Simulation summary

1. BCN in P2/m, No. 10: r2SCAN calculated direct gap Eg^dir 3.64 eV
2. Fe3PdSb4 in P63/mmc, No. 194: r2SCAN theoretical density 8.28 g/cm3, decomposition energy ΔEd (compound minus competing phases) 104 meV atom⁻¹, cohesive energy 3.56 eV/atom, DOS at the Fermi level 0.52 per eV per atom
3. RuSiO6 in P-1: r2SCAN+rVV10 formation energy -1.56 eV/atom
4. Ga5Ge2 in Aea2, No. 41: r2SCAN net magnetic moment μ 0.00 Bohr magnetons per atom
5. Ca3GeS2 in Cmcm, No. 63: r2SCAN cell volume per atom 23.7 Å³ per atom
6. SrAu4S3 in P2/m, No. 10: r2SCAN theoretical density 8.34 g/cm3, cohesive energy 3.72 eV/atom
7. Cu5Te2 in R-3m, No. 166, spin polarization neglected: r2SCAN+rVV10 theoretical density 7.88 g/cm3, cohesive energy 3.70 eV/atom, DOS at the Fermi level 0.369 per eV per atom
8. Mn3Co6Ge2P in P-3m1, No. 164, double counting: fixed, kelvin: 600: r2SCAN+DMFT at 600 K with a fixed double counting, paramagnetic DMFT gap in the paramagnetic phase 0.0 eV, largest persistent on-site moment along one axis in the paramagnetic DMFT solution 3.34 μ_B, highest DMFT-calculated instantaneous local moment along the quantization axis 3.54 μ_B
9. orthorhombic beryllium silicon nitride (010) surface in Pna21, No. 33: r2SCAN surface energy σ 2.57 J m⁻²
10. calcite-type chromium orthoborate: r2SCAN+U theoretical density 4.24 g/cm3, decomposition energy ΔEd (compound minus competing phases) -46 meV atom⁻¹
11. manganic fluoride in C2/c, No. 15, double counting: following, bands: r2scan, kelvin: 600: r2SCAN+DMFT at 600 K DMFT fractional weight of one magnetic ion species in the states at the poorer gap edge 84 %
12. W2Ge in P21/m, No. 11: r2SCAN net magnetic moment μ 0.00 Bohr magnetons per atom
13. LiPt2Al in I4/mmm, (213) surface: r2SCAN work function φ 4.22 eV
14. Au2Sn2O3 in Pm, No. 6: r2SCAN+rVV10 formation energy -1.23 eV/atom
15. CuSn3As5 in Cm: r2SCAN+rVV10 net magnetic moment μ 0.00 Bohr magnetons per atom
16. TbInSiO5 in P212121, No. 19: r2SCAN cell volume per atom 13.1 Å³ per atom